Computed values

Mn5Co3 (Im-3m, No. 229) / DFT (LDA) (remark: doubtful: it includes the strain energy of another functional's geometry) / E_form: 0.14 eV per atom
Si2CO6 (C2, No. 5) / MACE-MPA-0 (machine-learned potential) / E_form: -2.27 eV per atom
β-NaFeO2-type LiGaS2 / DFT (PBEsol) / E_form: -1.04 eV per atom
HfZrSi2O8 (I-4m2, No. 119) / WC (remark: doubtful: it includes the strain energy of another functional's geometry) / E_form: -3.33 eV per atom
ScNbSe6, sheet / DFT (r2SCAN) (remark: doubtful: it includes the strain energy of another functional's geometry) / E_form: -0.93 eV per atom
LaAlTe3 (I-4m2) / PBE+D3(BJ) / E_form: -0.81 eV per atom
NaH2AlCO5 (Imma, No. 74) / DFT (LDA) / E_form: -2.17 eV per atom; vs experimental value: formation enthalpy = -1964 kJ/mol (dawsonite, 298.15 K)
Fe3Co5 (Pmm2, No. 25) / MACE-MPA-0 (machine-learned potential) / E_form: 0.00 eV per atom
AuAgZn6 (R-3m, No. 166) / PET-OMat-S (machine-learned potential) / E_form: -0.04 eV per atom
FeCoNi (I4mm, No. 107) / PET-OMat-S (machine-learned potential) / E_form: 0.04 eV per atom
Hf3ZrS6Se2 (Cm, No. 8) / MACE-MPA-0+D3(BJ) (machine-learned potential) / E_form: -1.60 eV per atom
Sn4GeS3Te2 (R3m, No. 160) / PET-OMat-S (machine-learned potential) / E_form: -0.29 eV per atom
NbPdGe (P4/nmm, No. 129) / AM05 / E_form: -0.31 eV per atom
Sc4YAl2N7 (R3m, No. 160) / PET-OMat-S+D3(BJ) (machine-learned potential) / E_form: -1.80 eV per atom
NiAgCu4 (Cm, No. 8) / DFT (PBEsol) / E_form: 0.11 eV per atom
In2AuCl3 (P-3m1, No. 164) / PET-MAD-S 1.6 (machine-learned potential) / E_form: -0.56 eV per atom
antiperovskite Co3ZnC / DFT (PBEsol) / E_form: -0.05 eV per atom
AgCd2GaO4 (P2/m) / SCAN (remark: doubtful: it includes the strain energy of another functional's geometry) / E_form: -1.15 eV per atom
Ge3Si (R3m, No. 160) / DFT (PBE) / E_form: 0.02 eV per atom
MgMnF4 (P4/mmm, No. 123) / DFT (PBE) / E_form: -2.81 eV per atom
CdGeSi2O7 (C2) / DFT (PBEsol) / E_form: -2.22 eV per atom
MgSnSb2 (R3m, No. 160) / DFT (PBEsol) / E_form: -0.06 eV per atom
NiFe2Co (P-6m2) / DFT (PBE) / E_form: 0.06 eV per atom
4H-SiC (P63mc), started as P63mc (form 1) / revTPSS / E_form: -0.37 eV per atom; vs experimental value: formation enthalpy = -66.6 kJ/mol, or -0.345 eV/atom (4H)
LaYAl2O6 (R32, No. 155) / DFT (PBE) / E_form: -3.25 eV per atom
Y2RuFeSi2 (P-4m2) / DFT (PBEsol) / E_form: -0.77 eV per atom
AuCuSn2 (P3m1, No. 156) / DFT (PBEsol) / E_form: -0.16 eV per atom
Ba2OS (R-3m, No. 166) / DFT (LDA) / E_form: -2.42 eV per atom
Mn2P (P-62m), spins ferromagnetic / DFT (PBE) / E_form: -0.51 eV per atom
Hf3Ti4N7 (C2/m) / optB86b-vdW (remark: doubtful: it includes the strain energy of another functional's geometry) / E_form: -1.96 eV per atom
CdInAlO4, sheet / DFT (PBE) / E_form: -1.66 eV per atom
CoNiRh4S8 (F-43m, No. 216) / DFT (PBE) / E_form: -0.46 eV per atom